With ωB97X-D3(BJ), we obtain for gaseous Zr(SiH3)4⁺ (doublet, rearranged, cation of: tetrakis(silyl)zirconium) a shortest Zr–Si interatomic distance of 2.534 Å.